Computed values

* InGa4Al3SbAs7 (Pm): GGA-PBE (remark: doubtful: it includes the strain energy of another functional's geometry) excess enthalpy over a mechanical mixture of Pm InGa$_4$Al$_3$As$_8$ and Pm InGa$_4$Al$_3$Sb$_8$ 19.68 meV per atom